DFT results

Formula; Case; Method; Remark; ⁶⁷Zn NMR quadrupolar coupling parameter C_Q [MHz]
amorphous InGaZnO4 (cooled at 270 K/ps); "Zn atom (bonded to 4 O; 3.69 Å from the defect) at an O vacancy holding one H (charge +1; as H on metal; the missing O was bonded to 2 In, 1 Ga and 1 Zn; nearest metals Ga at 1.8 Å, Zn at 2.2 Å, In at 2.6 Å, In at 2.8 Å and Ga at 3.3 Å)"; HSE06 on r2SCAN geometries; "such values missed their lab check; a learned potential made the glass"; 25.4